[PBE] NH₄Cl (F-43m): formation energy per atom = -0.6 eV per atom; vs lab value: NH4Cl (sal ammoniac, Pm-3m): formation enthalpy -75.15 kcal/mol
[r2SCAN] Fe₂CoB (I-4): formation energy per atom = -0.1 eV per atom
[r²SCAN+U] NaMgScF₆ (R3): formation energy per atom = -3.8 eV per atom
[r²SCAN+D4] Li₃MoBr₆ (R3m): formation energy per atom = -1.3 eV per atom
[PBE] Bi3IrBr2 (Cmcm): formation energy per atom = -0.3 eV per atom
[r2SCAN] BaCuSi3 (I4mm): formation energy per atom = -0.3 eV per atom
[r2SCAN] SrMnAsH (P4/nmm): formation energy per atom = -0.9 eV per atom
[r2SCAN] CuGeTeO₆ (C2): formation energy per atom = -1.2 eV per atom